1. PbBi2ZrO6 [R3], neutral Pb antisite on the Bi site (site 2 of 2), 30-atom cell, from the pure elements: r²SCAN (remark: doubtful: it includes the strain energy of another functional's geometry) defect formation energy 0.5 eV
2. YScN2 [C2/m], neutral Y interstitial, 32-atom cell, from the pure elements: vdW-DF (remark: doubtful: it includes the strain energy of another functional's geometry) defect formation energy 7.2 eV
3. Ba2HfO4 [I4/mmm], neutral vacant O site (next to 1 Hf), 35-atom cell, from the pure elements: MACE-MPA-0 (machine-learned potential) defect formation energy 5.5 eV
4. Cu4SnP10 [R3m], neutral vacant Cu site (3-fold site), 30-atom cell, from the pure elements: GGA-PBEsol defect formation energy 1.4 eV
5. Ni2Al5 [P63/mmc], neutral C interstitial, 28-atom cell, Al-rich: PET-OMat-S (machine-learned potential) defect formation energy 1.6 eV
6. LiLu4AlSe8 [F-43m], neutral vacant Se site (next to 1 Al), 28-atom cell, from the pure elements: GGA-PBEsol defect formation energy 3.6 eV
7. B2 LiHg, neutral vacant Li site, 32-atom cell, Li-rich: PET-OMAD-S (machine-learned potential) defect formation energy 1.1 eV
8. Si2CGe [R3m], neutral vacant C site (site 1 of 2), 32-atom cell, from the pure elements: PET-OMat-S (machine-learned potential) defect formation energy 1.4 eV
9. TiSiTaC3 [Imm2], neutral Ta antisite on the Ti site, 30-atom cell, from the pure elements: PET-OMAD-S (machine-learned potential) defect formation energy 0.6 eV
10. Zr2GeSiO8 [Cmm2], neutral vacant Zr site (site 2 of 2), 24-atom cell, from the pure elements: GGA-PBE defect formation energy 14.7 eV
11. SbNbO4 [Pna2_1], neutral Nb interstitial, 48-atom cell, from the pure elements: r²SCAN defect formation energy 1.3 eV
12. ordered Si0.5Ge0.5 [Pmma], neutral Ge antisite on the Si site, under +3% of biaxial strain in the (010) plane ({110} on the underlying cubic axes), 32-atom cell, Si-rich: DFT-LDA (remark: doubtful: it includes the strain energy of another functional's geometry) defect formation energy -0.2 eV
13. WMoSTe3 [P3m1], neutral vacant Mo site, 24-atom cell, from the pure elements: DFT-LDA (remark: doubtful: it includes the strain energy of another functional's geometry) defect formation energy 3.0 eV
14. lutetium trifluoride [P-3c1], neutral vacant Lu site, 24-atom cell, F-rich: revPBE+D3(BJ) (remark: doubtful: it includes the strain energy of another functional's geometry) defect formation energy 2.4 eV
15. Ge2Si [P3m1], neutral Si interstitial, 36-atom cell, Si-rich: GGA-PBEsol (remark: doubtful: it includes the strain energy of another functional's geometry) defect formation energy 3.2 eV
16. InGa2P3 [I-4m2], neutral vacant Ga site, 30-atom cell, from the pure elements: DFT-LDA (remark: doubtful: it includes the strain energy of another functional's geometry) defect formation energy 4.5 eV